At the r²SCAN+rVV10 level, InCl (space group Cmcm) shows a density of 4.44 g/cm³, an energy above competing phases of 7 meV/atom and a cohesive energy of 2.98 eV/atom. As measured, it has a density of 4.18 g/cm³ (red form). As measured, InCl (P213) has a cohesive energy of 2.95 eV per atom.
At the r²SCAN+rVV10 level, the (311) surface of Lu2HgS4 (space group Fd-3m) shows a surface energy of 0.83 J/m².